DFT results

According to hybrid DFT (HSE06), AlSiCN [R3m, #160] has a formation enthalpy of -0.84 eV per atom.
At the r2SCAN+U level, KCuO2 [Immm] shows a formation enthalpy of -1.14 eV per atom.
According to DFT (r2SCAN), ReWV3 [I4mm, #107] has a formation enthalpy of -0.26 eV per atom.
At the DFT (r2SCAN) level, Be2BO2(BO3) [Ima2] shows a formation enthalpy of -2.75 eV per atom.
At the r2SCAN+rVV10 level, 2H-tantalum ditelluride shows a formation enthalpy of -0.40 eV per atom.
At the r2SCAN+rVV10 level, Bi3TlPt2 [P-3m1, #164] shows a formation enthalpy of -0.17 eV per atom.
At the r2SCAN+rVV10 level, CdAg2P8 [P2_1/c, #14] shows a formation enthalpy of -0.08 eV per atom.
According to DFT (r2SCAN), RhPtAgO4 [Imma, #74] has a formation enthalpy of -0.65 eV per atom.
At the DFT (r2SCAN) level, ScTiB4 [P6/mmm] shows a formation enthalpy of -1.00 eV per atom.
At the r2SCAN+U level, ScNiO3 [P2_1/c, #14] shows a formation enthalpy of -2.43 eV per atom.
According to DFT (r2SCAN), BeGeS2Cl2 [I-42d, #122] has a formation enthalpy of -1.02 eV per atom.
At the hybrid DFT (HSE06) level, Nb2CaO4 [Pbcm, #57] shows a formation enthalpy of -2.77 eV per atom.
At the DFT (r2SCAN) level, Cs3K3Pd2PtC6 [Cm] shows a formation enthalpy of -0.09 eV per atom.
At the DFT (r2SCAN) level, Co3Ca2SrN3 [P4_2/mmc, #131] shows a formation enthalpy of -0.67 eV per atom.
At the r2SCAN+rVV10 level, Ga2InSb3 [Cc, #9] shows a formation enthalpy of -0.20 eV per atom.
According to hybrid DFT (HSE06), CaSrS2 [R-3m, #166] has a formation enthalpy of -2.32 eV per atom.
According to DFT (r2SCAN), CaBaN4 [C2/m, #12] has a formation enthalpy of -0.63 eV per atom.
At the DFT (r2SCAN) level, Ga2Ni2CoGe [Amm2, #38] shows a formation enthalpy of -0.30 eV per atom.
According to r2SCAN+rVV10, NaSi3As3 [Cmc2_1, #36] has a formation enthalpy of -0.25 eV per atom.
According to r2SCANh, Ta3Li3OSeSF12 [P4/n, #85] has a formation enthalpy of -3.08 eV per atom.
At the r2SCAN+U level, Mg14CdMnO16 [P4/mmm] shows a formation enthalpy of -2.83 eV per atom.
According to DFT (r2SCAN), Cd2TeO5 [Cmcm, #63] has a formation enthalpy of -1.22 eV per atom.
According to hybrid DFT (HSE06), Zn2HgCu2Si2Te8 [P-4, #81] has a formation enthalpy of -0.30 eV per atom.
According to r2SCAN+rVV10, SnHgAg2Se2S2 [C2, #5] has a formation enthalpy of -0.28 eV per atom.